DFT results

An antimony atom occupying a bismuth lattice site in platinum dibismuthide in P-3m1 (Sb doping level: 16.7%) was studied in r2SCAN meta-GGA, where its density of states within about 0.4 eV of the Fermi energy equals 0.525 states/eV per atom.
A neutral copper vacancy in Au5Cu2Mn in Pbam (periodic cell with 32 atoms) was studied in r2SCAN meta-GGA, where its density of states within about 0.4 eV of the Fermi energy equals 0.300 states/eV per atom, its degree of spin polarisation around E_F equals -11.74 %, its total spin magnetic moment of the cell equals 17.93 μB and its max. atomic spin moment m_s equals 4.322 μB.
Within HSE06 hybrid DFT, a neutral oxygen interstitial in NbPt8 in I4/mmm (periodic cell with 27 atoms) is found to have a density of states within about 0.4 eV of the Fermi energy of 0.575 states/eV per atom.
Within HSE06 hybrid DFT, Ir2RhW in Amm2 is found to have a density of states within about 0.4 eV of the Fermi energy of 0.483 states/eV per atom.